(10-10)-oriented trigonal In2AlAs3 surface [P-3m1], thickness t = 16.9 Å; GGA-PBEsol; mean distance to the nearest neighbour 2.633 Å; distance between the film's outermost nuclei 15.82 Å; shortest distance between two atoms 2.418 Å
orthorhombic MgSn2O3 [Pmm2], 2D sheet, 2-layer-thick film; HSE06+D3; mean distance to the nearest neighbour 2.064 Å; height between the outermost atoms 7.268 Å; mean spacing of the layers 4.954 Å
(010)-oriented monoclinic Ge5S2Se2Te surface [Cm], thickness t = 5.9 Å; GGA-PBEsol; mean distance to the nearest neighbour 2.446 Å; distance between the film's outermost nuclei 4.198 Å; shortest distance between two atoms 2.208 Å
trigonal aluminium selenide (Al2Se3) [P3m1], 2D sheet, 3-layer-thick film; r2SCAN+D3(BJ); mean distance to the nearest neighbour 2.400 Å; height between the outermost atoms 25.24 Å; mean spacing of the layers 9.519 Å
Zr2VTe6 [C2/m], sheet, 2 layers; r2SCAN+D3(BJ); mean distance to the nearest neighbour 2.814 Å; height between the outermost atoms 10.39 Å; mean spacing of the layers 6.743 Å
Ni2AuCu [I-4m2], (100) surface, 3.7 Å film; GGA-PBEsol; mean distance to the nearest neighbour 2.447 Å; distance between the film's outermost nuclei 2.388 Å; shortest distance between two atoms 2.387 Å
(10-10)-oriented hexagonal Y3MnAl3Si2 surface [P-62m], thickness t = 17.7 Å; GGA-PBEsol (remark: not the ground state); mean distance to the nearest neighbour 2.693 Å; distance between the film's outermost nuclei 16.57 Å; shortest distance between two atoms 2.602 Å
CrRh3, (100) film, about 8 Å thick, with Ga for the outermost Cr; GGA-PBEsol; mean distance to the nearest neighbour 2.556 Å; height between the outermost atoms 5.766 Å; distance from a replaced site to the nearest atom of the rest of the film 2.614 Å
Ni6ZnGa8 [R-3], (0001) surface, 9.7 Å film; r²SCAN; mean distance to the nearest neighbour 2.404 Å; distance between the film's outermost nuclei 8.152 Å; shortest distance between two atoms 2.393 Å
(010)-oriented orthorhombic SrRu2Ge2 surface [Fddd], thickness t = 7.8 Å; r²SCAN; mean distance to the nearest neighbour 2.547 Å; distance between the film's outermost nuclei 6.315 Å; shortest distance between two atoms 2.372 Å
(010)-oriented monoclinic GeSiO4 surface [Pc], thickness t = 7.1 Å; r²SCAN; mean distance to the nearest neighbour 1.619 Å; distance between the film's outermost nuclei 6.308 Å; shortest distance between two atoms 1.605 Å
(001)-oriented orthorhombic Ba2IrO3 surface [Immm], thickness t = 13.3 Å; r²SCAN; mean distance to the nearest neighbour 2.250 Å; distance between the film's outermost nuclei 10.87 Å; shortest distance between two atoms 1.942 Å
Hf2GaN [R-3m], (11-20) surface, 9.5 Å film; r²SCAN; mean distance to the nearest neighbour 2.332 Å; distance between the film's outermost nuclei 7.925 Å; shortest distance between two atoms 2.115 Å
(101)-oriented tetragonal CaZn4Al2 surface [I4/mmm], thickness t = 12.3 Å; r²SCAN; mean distance to the nearest neighbour 2.626 Å; distance between the film's outermost nuclei 10.80 Å; shortest distance between two atoms 2.400 Å
(010)-oriented orthorhombic NpPt surface [Cmcm], thickness t = 20.6 Å; GGA-PBEsol; mean distance to the nearest neighbour 2.812 Å; distance between the film's outermost nuclei 18.11 Å; shortest distance between two atoms 2.785 Å
InAl2B2As5 [Cm], (010) surface, 7.5 Å film; HSE06; mean distance to the nearest neighbour 2.224 Å; distance between the film's outermost nuclei 6.864 Å; shortest distance between two atoms 2.035 Å
(10-10)-oriented hexagonal Na3Sr3Sb2Bi surface [P-62m], thickness t = 21.3 Å; HSE06; mean distance to the nearest neighbour 3.226 Å; distance between the film's outermost nuclei 20.05 Å; shortest distance between two atoms 3.052 Å
WTi2VC4, (11-20)-oriented film, approximately 8 Å thick, with Hf on the outermost Ti sites; GGA-PBEsol; mean distance to the nearest neighbour 2.048 Å; height between the outermost atoms 6.257 Å; distance from a replaced site to the nearest atom of the rest of the film 2.135 Å
La2Cu3Ga6 [P-62m], (10-10) surface, 6.6 Å film; r²SCAN; mean distance to the nearest neighbour 2.532 Å; distance between the film's outermost nuclei 4.347 Å; shortest distance between two atoms 2.315 Å
(11-20)-oriented trigonal Ni3AuInBi surface [P3m1], thickness t = 6.6 Å; r²SCAN; mean distance to the nearest neighbour 2.596 Å; distance between the film's outermost nuclei 5.203 Å; shortest distance between two atoms 2.507 Å
trigonal arsenic selenide (As2Se3) [P-3m1], 2D sheet, 3-layer-thick film; HSE06+D3; mean distance to the nearest neighbour 2.632 Å; height between the outermost atoms 25.49 Å; mean spacing of the layers 9.558 Å
(11-20)-oriented trigonal RbHgTlCl6 surface [P312], thickness t = 10.2 Å; GGA-PBEsol; mean distance to the nearest neighbour 2.573 Å; distance between the film's outermost nuclei 9.938 Å; shortest distance between two atoms 2.334 Å
cubic potassium hexabromoiridate(IV), (111) surface, thickness t = 11.7 Å; r²SCAN; mean distance to the nearest neighbour 2.705 Å; distance between the film's outermost nuclei 8.790 Å; shortest distance between two atoms 2.480 Å
(110)-oriented tetragonal NbWMo3 surface [I4mm], thickness t = 8.9 Å; r²SCAN; mean distance to the nearest neighbour 2.652 Å; distance between the film's outermost nuclei 6.814 Å; shortest distance between two atoms 2.619 Å